Calculated properties

Q: What does r2SCAN meta-GGA give for Au3AsSe4 (P-43m)?
A: The mean atomic volume is 26 Å3/atom.

Q: What does HSE12s give for HfWNbC3 (No. 156)?
A: The near-Fermi-level density of states (DOS, window half-width ≈ 0.2 eV) is 0.282 states/eV per atom.

Q: What does PET-MAD-S 1.6 (machine-learned potential) give for Cs2PdF3I (Amm2)?
A: The lowest Γ-point phonon frequency excluding acoustic modes (imaginary reported as negative) is 50.37 cm-1.

Q: What does DFT (PBEsol) give for FeCo2Al (P4/mmm) (remark: without LO-TO splitting)?
A: The maximum zone-center phonon frequency (no LO-TO splitting) is 383 cm-1.

Q: What does MACE-MPA-0 (machine-learned potential) give for Ta2TiSiC4 (No. 156) ((10-10) in-plane biaxial strain of +1%)?
A: The strain energy Es is 1.982 meV/atom and the average in-plane stress (tensile positive) is 2.451 GPa.

Task: estimate the DFT (PBEsol) result for KNp2Te6 (No. 71).
Answer: mean atomic volume 32 Å3/atom

Q: What does HSE06 hybrid DFT give for Cu2CaGeTe4 (Fmm2)?
A: The computed band-gap energy is 1.3 eV.

Task: estimate the r2SCAN meta-GGA result for V2NbGa2 (No. 127).
Answer: cell parameter a 6.782 angstrom, unit-cell parameter c 3.237 angstrom, calculated density 7.457 g/cm3, average nearest-neighbor distance 2.505 angstrom, shortest bond length from Nb to its first coordination sphere 2.675 angstrom and d_max from Nb to its first coordination shell 3.237 angstrom

Task: estimate the rMS-RPBEl result for MgSn2HgSe4 (No. 74) (Imma ordered phase, 62% dissimilar pairs).
Answer: near-Fermi-level density of states (DOS, window half-width ≈ 0.4 eV) 0.252 states/eV per atom

Q: What does r2SCAN meta-GGA give for ZrSeS (No. 115) (uniaxial strain ∥ [100]: +1%, transverse dimensions constant)?
A: The strain energy Es is 0.577 meV/atom and the uniaxial stress σ (positive in tension) is 0.819 GPa.

Q: What does HSE06 hybrid DFT give for HfAgZn2 (Fm-3m) (on the lattice of LaAgZn2)?
A: The compression modulus is 25 GPa.

Task: estimate the WC result for Mn2RuGa (No. 123) (remark: not the ground state).
Answer: mean atomic volume 13 Å3/atom

Task: estimate the r²SCAN+D3(BJ) result for C14H4S12 (No. 2).
Answer: computed band-gap energy 1.2 eV

Task: estimate the SevenNet-0 (machine-learned potential) result for RbHfBr3 (No. 194).
Answer: compression modulus 15 GPa

Task: estimate the r2SCAN meta-GGA result for YLiO2 (No. 194).
Answer: electron effective mass 0.53 mₑ

Q: What does SCAN give for Ba3RuSb2O6 (P-3m1)?
A: The near-Fermi-level density of states (DOS, window half-width ≈ 0.4 eV) is 0.289 states/eV per atom.

Q: What does DFT-LDA give for MnCo2Ge (Fm-3m) (+1.5% biaxial strain in the (001) plane)?
A: The orbital moment of the most magnetic element is 0.018 μ_B, the strain energy Es is 4.287 meV/atom and the average in-plane stress (tensile positive) is 4.110 GPa.

Q: What does PBEsol+DMFT give for Co4PtNi4 (I4/mmm) (-1.2% uniaxial strain along [100])?
A: The largest screened d-shell local moment in the paramagnetic phase is 1.071 μ_B, the largest instantaneous d-shell moment m_inst is 1.700 μ_B and the m*/m_band is 2.482.

Task: estimate the HSE06 hybrid DFT result for Mn3Pt2Fe3 (No. 166) (P = 4.5 GPa) (remark: not the ground state).
Answer: computed band-gap energy 0.0 eV

Task: estimate the SevenNet-0 (machine-learned potential) result for Y2Pd6In (No. 164).
Answer: compression modulus 101 GPa

Task: estimate the mBEEF result for VCrN (No. 162).
Answer: computed band-gap energy 0.0 eV

Q: What does HSE06 hybrid DFT give for β-SrGeP2O8 ((001) in-plane biaxial strain of +1.2%)?
A: The computed band-gap energy is 6.3 eV.

Q: What does PET-OMat-S (machine-learned potential) give for Rh2Cu2Zn (No. 166)?
A: The elastic constant C44 is 51.77 GPa, the ν_VRH is 0.309, the aggregate compressional wave velocity VP is 5.060 km s⁻¹, the aggregate shear-wave velocity VS is 2.659 km s⁻¹ and the Debye temperature (elastic) is 373.5 K.

Task: estimate the HSE06 hybrid DFT result for In2Ga3P4As (No. 8) (P = 4 GPa).
Answer: mean atomic volume 22 Å3/atom